Simulation summary

* (11-20) rhombohedral IrRh2Pt surface (R-3m, #166), 8.1 Å film: MS0 (remark: doubtful: it includes the strain energy of another functional's geometry) specific surface energy 2.80 J m-2
* (10-10) rhombohedral MgPb3S2Se2 surface (R-3m, #166), 4.7 Å film: PBEsol specific surface energy 0.29 J m-2
* (100) monoclinic RuPS surface (P21/c, #14), 10.7 Å film: HSE06 calculated energy band gap 0.95 eV
* YMo6Se8 (R-3), P substituting for Se (next to 3 Mo and 1 Y), 1 in 16: PBEsol density of states N(E) averaged over approximately EF ± 0.4 eV 0.356 states/eV per atom
* YWN3 (Pm), C substituting for N (site 2 of 3), 1 in 21: HSE06 (remark: doubtful: it includes the strain energy of another functional's geometry) substitution energy 3.80 eV
* monoclinic La2Ru2CGe2 (C2/m, #12), yttrium dopant on a lanthanum site (Y_{La}), 1 in 8: r2SCAN+SOC density of states N(E) averaged over approximately EF ± 0.4 eV 0.473 states/eV per atom
* hexagonal YCu3Ga2 (P63/mmc, #194): LDA density of states N(E) averaged over approximately EF ± 0.4 eV 0.434 states/eV per atom
* orthorhombic SrCaScAg4Ge3 (I212121, #24): HSE06 density of states N(E) averaged over approximately EF ± 0.4 eV 0.355 states/eV per atom
* triclinic Au2Ag8InSn (P-1, #2): PET-MAD-S 1.6 (machine-learned potential) cell volume per atom 18.3 A^3/atom
* trigonal Ge3SSe5 (P31m, #157): r2SCAN+D3(BJ) Hill-averaged shear modulus GH 23.46 GPa, E_Hill 58.60 GPa, C11 141.6 GPa, C12 39.46 GPa, C13 12.56 GPa, C33 32.34 GPa
* (010) orthorhombic Au3In2Sb surface (Cmcm, #63), 3.7 Å film: HSEsol (remark: doubtful: it includes the strain energy of another functional's geometry) specific surface energy 0.60 J m-2
* tetragonal BaCaZn (P4/mmm, #123): SOGGA density of states N(E) averaged over approximately EF ± 0.2 eV 0.887 states/eV per atom